Simulation summary

Formula & Functional & Remark & Result \\
\hline
SiH2Cl adsorbed on Si-terminated C54-TiSi2(111) & rev-vdW-DF2 & - & shortest bond from adsorbate Si to surface Ti 2.67 Å; shortest bond from adsorbate Si to surface Si 2.83 Å; Si-H bond length within the adsorbate 1.50 Å; Si-Cl bond length within the adsorbate 2.15 Å \\
SiH$_2$Cl adsorbed on the Si/Ti-terminated Ti$_5$Si$_3$(0001) surface & rev-vdW-DF2 & the program warned about an electronic state & shortest bond from adsorbate Si to surface Ti 2.50 Å; shortest bond from adsorbate Cl to surface Ti 2.67 Å; Si-H bond length within the adsorbate 1.55 Å; Si-Cl bond length within the adsorbate 2.15 Å \\